- amorphous InGaZnO4, O atom (bonded to 1 In, 2 Ga and 1 Zn; 3.62 Å from the defect) at interstitial H (charge +1; as a hydroxyl; nearest metals Ga at 2.3 Å, Zn at 2.6 Å, In at 2.8 Å, In at 2.9 Å and In at 3.0 Å): HSE06 on r2SCAN geometries (remark: such values missed their lab check; a learned potential made the glass; includes a lasting rearrangement of the glass; the sign means little, as η is near 1) quadrupole coupling C_Q of ¹⁷O 2.70 MHz
- a-InGaZnO (In:Ga:Zn = 2:1:1), O atom (bonded to 1 In and 2 Ga at 1.87 to 2.15 Å), sample 7, generated by quenching, no defect introduced: DFT-r2SCAN (remark: such values missed their lab check; a learned potential made the glass) quadrupole coupling C_Q of ¹⁷O 6.13 MHz, field-gradient asymmetry η 0.77
- a-InGaZnO (In:Ga:Zn = 4:2:3), O atom (bonded to 2 In and 2 Zn; 3.37 Å from the defect) at an O vacancy (charge +2; the missing O was bonded to 1 Ga and 2 Zn; nearest metals Zn at 2.0 Å, Ga at 2.1 Å, Zn at 2.3 Å, In at 3.5 Å and Ga at 3.6 Å): HSE06 on r2SCAN geometries (remark: such values missed their lab check; a learned potential made the glass) quadrupole coupling C_Q of ¹⁷O -2.31 MHz
- a-InGaZnO (In:Ga:Zn = 1:3:2), O atom (bonded to 2 Ga and 2 Zn at 1.85 to 2.42 Å), sample 3, generated by quenching, no defect introduced: r2SCAN with semicore states (remark: such values missed their lab check; a learned potential made the glass) quadrupole coupling C_Q of ¹⁷O 4.56 MHz
- Ga2O3 in the amorphous phase, O atom (bonded to 3 Ga at 1.85 to 1.95 Å), sample 3, generated by quenching, no defect introduced: LAK on r2SCAN geometries (remark: such values missed their lab check; a learned potential made the glass) quadrupole coupling C_Q of ¹⁷O 5.70 MHz
- a-InGaZnO (In:Ga:Zn = 3:1:2), O atom (bonded to 2 In and 2 Zn at 2.02 to 2.25 Å), sample 6, generated by quenching, no defect introduced: HSE06 on r2SCAN geometries (remark: such values missed their lab check; a learned potential made the glass) quadrupole coupling C_Q of ¹⁷O -3.05 MHz
- amorphous In-Ga-Zn oxide (In:Ga:Zn = 10:1:1), O atom (bonded to 3 In; to 3 In and 1 Zn without the defect; 3.49 Å from the defect) at interstitial H (charge -1; as H on metal; nearest metals In at 1.8 Å, In at 1.8 Å, In at 3.2 Å, In at 3.3 Å and In at 3.5 Å): LAK on r2SCAN geometries (remark: such values missed their lab check; a learned potential made the glass; usually not the lowest form at this charge; includes a lasting rearrangement of the glass) quadrupole coupling C_Q of ¹⁷O 2.40 MHz
- amorphous In-Ga-Zn oxide (In:Ga:Zn = 2:3:1), O atom (bonded to 1 In, 1 Ga and 1 Zn at 1.87 to 2.08 Å), defect-free, quenched sample 2: HSE06 on r2SCAN geometries (remark: such values missed their lab check; a learned potential made the glass) quadrupole coupling C_Q of ¹⁷O 5.39 MHz
- amorphous In-Ga-Zn oxide (In:Ga:Zn = 5:1:3), O atom (bonded to 3 In and 1 Zn; 2.70 Å from the defect) at an O vacancy holding one H (charge +1; as H on metal; the missing O was bonded to 2 In and 2 Zn; nearest metals Zn at 1.7 Å, In at 2.5 Å, In at 2.7 Å, Zn at 2.8 Å and Ga at 3.1 Å): DFT-r2SCAN (remark: such values missed their lab check; a learned potential made the glass; includes a lasting rearrangement of the glass) quadrupole coupling C_Q of ¹⁷O 1.78 MHz, field-gradient asymmetry η 0.71
- amorphous In-Ga-Zn oxide (In:Ga:Zn = 1:1:2), O atom (bonded to 1 Ga and 2 Zn at 1.87 to 1.90 Å), defect-free, quenched sample 6: r2SCAN with semicore states (remark: such values missed their lab check; a learned potential made the glass) quadrupole coupling C_Q of ¹⁷O 4.70 MHz
- a-InGaZnO (In:Ga:Zn = 1:2:1), O atom (bonded to 1 In, 1 Ga and 2 Zn at 1.95 to 2.10 Å), sample 2, generated by quenching, no defect introduced: HSE06 on r2SCAN geometries (remark: such values missed their lab check; a learned potential made the glass) quadrupole coupling C_Q of ¹⁷O 4.09 MHz
- indium gallium oxide (amorphous, 2 In per 1 Ga), O atom (bonded to 3 In and 1 Ga; 2.67 Å from the defect) at interstitial H (charge +1; as a hydroxyl; nearest metals In at 2.5 Å, In at 2.6 Å, Ga at 2.6 Å, In at 2.6 Å and In at 2.7 Å): DFT-r2SCAN (remark: such values missed their lab check; a learned potential made the glass) quadrupole coupling C_Q of ¹⁷O 3.64 MHz, field-gradient asymmetry η 0.36
- a-InGaZnO (In:Ga:Zn = 5:1:6), O atom (bonded to 3 In at 2.15 to 2.21 Å), sample 4, generated by quenching, no defect introduced: HSE06 on r2SCAN geometries (remark: such values missed their lab check; a learned potential made the glass) quadrupole coupling C_Q of ¹⁷O 2.93 MHz
- amorphous In-Ga-Zn oxide (In:Ga:Zn = 2:2:1), O atom (bonded to 2 In and 2 Zn at 2.04 to 2.15 Å), defect-free, quenched sample 5: r2SCAN with semicore states (remark: such values missed their lab check; a learned potential made the glass) quadrupole coupling C_Q of ¹⁷O 4.04 MHz
- a-InGaZnO (In:Ga:Zn = 3:2:1), O atom (bonded to 2 In, 1 Ga and 1 Zn; 3.72 Å from the defect) at interstitial H (charge +1; as a hydroxyl; nearest metals In at 2.5 Å, In at 2.7 Å, In at 2.7 Å, In at 2.9 Å and Ga at 2.9 Å): LAK on r2SCAN geometries (remark: such values missed their lab check; a learned potential made the glass) quadrupole coupling C_Q of ¹⁷O -1.64 MHz
- amorphous In-Ga-Zn oxide (In:Ga:Zn = 4:1:1), O atom (bonded to 3 In and 1 Zn; 3.47 Å from the defect) at an O vacancy holding two H (charge +2; as one H on metal and a hydroxyl; the missing O was bonded to 3 In and 1 Ga; nearest metals In at 2.2 Å, In at 2.2 Å, In at 2.3 Å, Ga at 2.4 Å and In at 3.1 Å): DFT-r2SCAN (remark: such values missed their lab check; a learned potential made the glass) quadrupole coupling C_Q of ¹⁷O 2.91 MHz, field-gradient asymmetry η 0.62
- amorphous In-Ga oxide (In:Ga = 3:1), O atom (bonded to 3 In and 1 Ga; 2.88 Å from the defect) at an O vacancy holding two H (charge 0; as two H on metals; the missing O was bonded to 2 In and 2 Ga; nearest metals Ga at 2.1 Å, In at 2.1 Å, Ga at 2.2 Å, In at 2.5 Å and Ga at 3.3 Å): LAK on r2SCAN geometries (remark: such values missed their lab check; a learned potential made the glass) quadrupole coupling C_Q of ¹⁷O 3.27 MHz
- a-InGaZnO (In:Ga:Zn = 3:1:1), O atom (bonded to 3 In and 1 Zn at 2.07 to 2.20 Å), sample 2, generated by quenching, no defect introduced: DFT-r2SCAN (remark: such values missed their lab check; a learned potential made the glass) quadrupole coupling C_Q of ¹⁷O 2.45 MHz, field-gradient asymmetry η 0.20
- In2O3 in the amorphous phase, O atom (bonded to 3 In; to 4 In without the defect; 3.66 Å from the defect) at an O vacancy holding two H (charge +2; as one H on metal and a hydroxyl; the missing O was bonded to 4 In; nearest metals In at 2.1 Å, In at 2.5 Å, In at 2.8 Å, In at 2.9 Å and In at 3.5 Å): DFT-r2SCAN (remark: such values missed their lab check; a learned potential made the glass) quadrupole coupling C_Q of ¹⁷O 2.27 MHz, field-gradient asymmetry η 0.31
- a-InGaZnO (In:Ga:Zn = 1:3:6), O atom (neighbours Ga at 1.83 Å (which has 4 O), Zn at 2.05 Å (5 O), Zn at 2.06 Å (4 O), In at 2.20 Å (6 O); 3.7 Å from the defect) at an O vacancy holding one H (charge +1; as H on metal; the missing O was bonded to 2 In, 1 Ga and 1 Zn; nearest metals In at 1.8 Å, Zn at 2.2 Å, Ga at 2.2 Å, In at 2.5 Å and Zn at 3.4 Å): HSE06 on r2SCAN geometries (remark: such values missed their lab check; a learned potential made the glass; includes a lasting rearrangement of the glass) quadrupole coupling C_Q of ¹⁷O -3.53 MHz, field-gradient asymmetry η 0.56
- a-InGaZnO (In:Ga:Zn = 2:1:2), O atom (bonded to 2 In and 2 Zn at 1.99 to 2.18 Å), sample 1, generated by quenching, no defect introduced: r2SCAN with semicore states (remark: such values missed their lab check; a learned potential made the glass) quadrupole coupling C_Q of ¹⁷O -2.21 MHz